Calculated properties

When Al₃Ta₄Ti in I4/mcm is calculated with DFT (r2SCAN), the highest magnetic moment on any atom is 0.36 Bohr magnetons, the volume magnetization μ0M is 0.00 T, the modulus of the electron spin polarization P(EF) is 0.00 % and the energy change from FM to the most stable non-FM ordering is -16.4 meV per magnetic atom.
We ran hybrid DFT (HSE06) on rock-salt ZnO in Fm3̄m and found that its κL along the highest-κL direction (BTE, HSE06, 300 K) is 10.03 W/(m K).
When In2Te in P-3m1 is calculated with r²SCAN+rVV10, the atomic volume is 34.4 Å^3/atom.
When Ga₂La₂Te in R3̄m (spin-orbit: if heavy) is calculated with the bands' velocities (r²SCAN, with PBEsol's spin-orbit correction), the plasma frequency (r2SCAN, with any SOC correction) is 1.96 eV.
We ran DFT (r2SCAN) on MoO₃ in R3 and found that its net magnetic moment μ is 0.00 Bohr magnetons per atom.
We ran hybrid DFT (HSE06) on Cu₃OF₄ in C2/c and found that its calculated minimum direct energy gap is 3.84 eV, its mass per unit volume is 5.08 g/cm^3 and its formation energy with respect to competing phases is 2 meV/atom.
We ran DFT (r2SCAN) on Zn₂CdTeIBr₃ in C222₁ and found that its G is 7 GPa and its Young's modulus E is 17 GPa.
When In8Te12S3 in C2/c is calculated with an independent-particle absorption spectrum (r²SCAN+rVV10, shifted to HSE06's gap), the calculated optical absorption edge minus bandgap is 0.01 eV, the birefringence Δn at 589 nm is 2.061 and the refractive index n (λ = 589 nm) is 3.67.
When SnRh in Pnma is calculated with the Boltzmann equation for a metal (on r²SCAN's electron-phonon coupling, with PBEsol's spin-orbit correction), the electronic mean free path ℓ at room temperature from r²SCAN, with any spin–orbit coupling correction included is 8.3 nm, the phonon-limited electrical resistivity at room temperature (r2SCAN, including any spin-orbit correction) is 17.22 μΩ cm, the 300 K resistivity of 8-nm-wide square nanowires from r2SCAN, corrected for spin-orbit interaction where applicable is 19.5 μΩ cm, the τ_Drude(300 K) is 10.7 fs, the resistivity anisotropy ρ_max/ρ_min (r2SCAN, with any spin-orbit correction) is 4.75 and the r2SCAN electron-phonon resistivity at room temperature in the lowest-resistivity direction, including any SOC correction is 11.33 μΩ cm.
We ran DFT (r2SCAN) on Al₅CuRe₈ in P4/mmm and found that its K0 is 245 GPa.
We ran r²SCAN+D4 on the (1 0 2̄) Ag₄Li₂Te₃ surface in P2/c and found that its IP is 4.45 eV.
When WBeO₄ in I4₁/amd is calculated with DD-r²SCANH with spin-orbit coupling, the difference between the lowest direct and fundamental band gaps (E_dir − Eg) in DD-r2SCANH is 0.18 eV.